Simulation summary

Within r²SCAN+rVV10, ZnS (wurtzite, P6_3mc) (at its own relaxed lattice constants) is found to have a mean Born effective charge of zinc at right angles to the c axis of 1.92 e, a mean Z*$_{zz}$ of Zn (z ∥ c) of 2.02 e, a mean Born effective charge of sulfur at right angles to the c axis of -1.92 e and a mean Z*$_{zz}$ of S (z ∥ c) of -2.02 e.